Simulation summary

- barium tantalum oxide (Ba2Ta2O7) [Cmcm]: r2SCAN+rVV10 incompressibility 108 GPa